{"compound": "Pb4Cd3TeS2Se4", "space_group": "Cm", "method": "MS-B86bl", "remark": "doubtful: it includes the strain energy of another functional's geometry", "mixing enthalpy with respect to Cm Pb4Cd3S3Se4 and Cm Pb4Cd3Te3Se4 [meV atom⁻¹]": -3.559}